amorphous InGaZnO4 cooled from the melt at 270 K/ps, O atom (of a hydroxyl; neighbours Zn at 2.01 Å (which has 5 O), In at 2.14 Å (5 O); H at 0.979 Å; 0.98 Å from the defect) at an O vacancy holding two H (charge +2; as one H on metal and a hydroxyl; the missing O was bonded to 2 In and 1 Ga; nearest metals Ga at 1.8 Å, In at 2.4 Å, Zn at 2.9 Å, In at 3.0 Å and In at 3.7 Å) by LAK on r2SCAN geometries (remark: such values missed their lab check; a learned potential made the glass) -> C_Q (e²qQ/h) of ¹⁷O -5.83 MHz, asymmetry parameter η of the electric field gradient tensor 0.67